non-polar orthorhombic (Pbcn) Hf0.5Zr0.5O2 with Nb on 6.25% of the cation sites and N on 3.12% of the anion sites, stress-free, one quasi-random Hf15Zr15Nb2O62N2 cell
functional: PBEsol
remark: not checked against measurements
E − E_Pca2_1: 75.9 meV per formula unit

tetragonal (P42/nmc) ZrO2 with Si on 12.5% of the cation sites, with the dopants filling adjacent cation planes in turn, normal to the polar phase's a axis, stress-free, Zr28Si4O64 cell
functional: HSE06 on r²SCAN+rVV10 geometries
remark: the same calculation in r2SCAN+rVV10 missed its lab check; the tetragonal cell is distorted, and is tetragonal only on average
E − E_Pca2_1: -58.3 meV per formula unit

antipolar o-ZrO2 (Pbca) doped with 3.12 cat.% Ga and with F on 1.56% of the anion sites, cell and ions relaxed to zero stress, single Zr31GaO63F SQS cell
functional: r²SCAN+rVV10
remark: not checked against measurements
E − E_Pca2_1: -8.1 meV per formula unit

HfO2, tetragonal, S.G. P42/nmc, cation sites 12.5% Y and 12.5% Nb, cell and ions relaxed to zero stress, single Hf24Y4Nb4O64 SQS cell
functional: r2SCAN
remark: the same calculation in r2SCAN+rVV10 missed its lab check
E − E_Pca2_1: 8.9 meV per formula unit

vacancy-compensated B-doped HfO2 in the antipolar Pbca structure, 12.5% B on cation sites, 3.12% V_O on O sites, cell and ions relaxed to zero stress, single Hf28B4O62 SQS cell
functional: r2SCAN
remark: not checked against measurements
E − E_Pca2_1: -10.8 meV per formula unit

antipolar o-HfO2 (Pbca) with 6.25% of cation sites occupied by Sc and 6.25% by Nb, cell and ions relaxed to zero stress, single Hf28Sc2Nb2O64 SQS cell
functional: r²SCAN+rVV10
remark: not checked against measurements
E − E_Pca2_1: -17.0 meV per formula unit

antipolar o-HfO2 (Pbca) with 6.25% of cation sites occupied by La and 3.12% by W, cell and ions relaxed to zero stress, single Hf29La2WO64 SQS cell
functional: HSE06 on r²SCAN+rVV10 geometries
remark: not checked against measurements
E − E_Pca2_1: -11.9 meV per formula unit

monoclinic (P21/c) Hf0.5Zr0.5O2 with Ga on 12.5% of the cation sites and Ta on 12.5% of the cation sites, stress-free, one quasi-random Hf12Zr12Ga4Ta4O64 cell
functional: HSE06 on r²SCAN+rVV10 geometries
remark: not checked against measurements
E − E_Pca2_1: -65.1 meV per formula unit

HfO2, tetragonal, S.G. P42/nmc, cation sites 6.25% La and 6.25% Nb, cell and ions relaxed to zero stress, single Hf28La2Nb2O64 SQS cell
functional: r2SCAN
remark: the same calculation in r2SCAN+rVV10 missed its lab check; the tetragonal cell is distorted, and is tetragonal only on average
E − E_Pca2_1: 37.5 meV per formula unit

antipolar orthorhombic (Pbca) ZrO2 with Gd on 6.25% of the cation sites and compensating vacancies on 1.56% of the O sites, stress-free, one quasi-random Zr30Gd2O63 cell
functional: LDA
remark: not checked against measurements
E − E_Pca2_1: -7.9 meV per formula unit

antipolar orthorhombic (Pbca) HfO2 with V on 12.5% of the cation sites and N on 6.25% of the anion sites, stress-free, one quasi-random Hf28V4O60N4 cell
functional: r²SCAN+rVV10
remark: not checked against measurements
E − E_Pca2_1: 12.9 meV per formula unit

monoclinic (P21/c) Hf0.5Zr0.5O2 with Gd on 18.8% of the cation sites and compensating vacancies on 4.69% of the O sites, stress-free, one quasi-random Hf13Zr13Gd6O61 cell
functional: r²SCAN+rVV10
remark: not checked against measurements; the polar phase is strongly distorted; a more distorted form of the stress-free polar phase is lower
E − E_Pca2_1: -5.4 meV per formula unit